Crystal, System, Method, "Mean energy of adsorption per adsorbed species at 1.1 nm⁻² (more negative = stronger binding, zero = unbound) [eV]", "Mean energy of adsorption per adsorbed species at 3.2 nm⁻² (more negative = stronger binding, zero = unbound) [eV]", "Mean energy of adsorption per adsorbed species at 4.3 nm⁻² (more negative = stronger binding, zero = unbound) [eV]", "Mean energy of adsorption per adsorbed species at 7.6 nm⁻² (more negative = stronger binding, zero = unbound) [eV]", "Mean energy of adsorption per adsorbed species at 8.6 nm⁻² (more negative = stronger binding, zero = unbound) [eV]", "Mean energy of adsorption per adsorbed species at 9.7 nm⁻² (more negative = stronger binding, zero = unbound) [eV]"
an adlayer of NO on Ru(10-11), 0.93 nm² cell, RPBE//rev-vdW-DF2, -2.15, -2.17, -2.24, -2.21, -2.17, -2.18